First-principles data

| formula | case | theory | remark | lower bound on log₁₀(r_Mo,ox/r_SiO2) for oxidized Mo at 250 °C | lower bound on log₁₀(r_Mo,ox/r_SiO2) for oxidized Mo at 350 °C | upper limit of log10 of the uptake rate on oxidized Mo over that on SiO2 at 250 °C | upper limit of log10 of the uptake rate on oxidized Mo over that on SiO2 at 350 °C |
|---|---|---|---|---|---|---|---|
| native molybdenum oxide, modeled as amorphous MoO3 with 4.1 OH groups per nm², compared with amorphous SiO2 with 4.1 OH groups per nm² | initial uptake of (1-ethyl-1,4-cyclohexadiene)(ethylbenzene)ruthenium with no inhibitor, 10 Pa precursor partial pressure | transition-state theory on optB88-vdW//r2SCAN+rVV10 (no better than guessing on published processes) | r2SCAN+rVV10 missed its lab check on sticking probabilities; first steps on ideal surfaces, not a film's selectivity; one patch of a glass that a learned potential made; the limits are for a further step that takes 1 s or no time; the reference surface relaxed to a lower form; the slab has a lower form; this approach missed its lab check on selectivity; uptake on SiO2 is rough; uptake on oxidised Mo may be too high | 0.0 | 0.0 | 4.6 | 5.8 |